Computed values

Formula; Space group; Functional; Remark; Magnetic moment [μ_B/atom]
KNa3WO5; No. 12; r2SCANh; -; 0.00
CaF2; Fm-3m; r2SCAN+rVV10; -; 0.00
SrLa2Y2O7; No. 36; HSE06; -; 0.00
Fe3SnC; No. 221; PBEsol; the magnetic order is undecided; 0.00
GeSi3; P-4m2; r2SCAN; -; 0.00
SnVO4; No. 2; r2SCAN+U; the magnetic order is undecided; 0.17
Li2BeCl4; Pnma; r2SCAN; -; 0.00
Mg3Ni3MnO8; No. 166; r2SCAN+U; -; 0.00
SnV2O7; No. 205; r2SCAN; -; 0.00
KNa2FeO3; No. 62; r2SCAN; -; 0.00
BeAl2SiN4; I-4; r2SCAN; -; 0.00
stannite Cu2ZnSiTe4; -; r2SCAN; -; 0.00